(001) Ti₃WGe₄Sb₄ surface (P4/nmm), slab: large; RPBE; adsorption energy of atomic hydrogen at the GGA-RPBE level -0.03 eV; RPBE adsorption energy of OH 0.47 eV; ΔE_H* − ΔE_OH* from RPBE -0.50 eV